According to rev-vdW-DF2, AlH2Cp adsorbed on Al/Rh-terminated RhAl(110) (remark: some starts fell apart, so it may be short-lived) has a shortest bond from adsorbate Al to surface Rh of 2.47 Å, a shortest bond from adsorbate Al to surface Al of 2.61 Å, a shortest bond from adsorbate C to surface Rh of 2.25 Å, a shortest bond from adsorbate C to surface Al of 2.28 Å, a shortest bond from adsorbate H to surface Rh of 1.66 Å and a longest C-C bond length within the adsorbate of 1.51 Å.
At the rev-vdW-DF2 level, AlH2(hfac)/Rh(111) (hfac: hexafluoroacetylacetonate) (remark: some starts fell apart, so it may be short-lived) shows a shortest bond from adsorbate Al to surface Rh of 2.50 Å, a shortest bond from adsorbate H to surface Rh of 1.69 Å, a shortest bond from adsorbate C to surface Rh of 2.15 Å, a shortest bond from adsorbate O to surface Rh of 2.20 Å, a longest Al-H bond length within the adsorbate of 2.01 Å and a longest Al-O bond length within the adsorbate of 1.86 Å.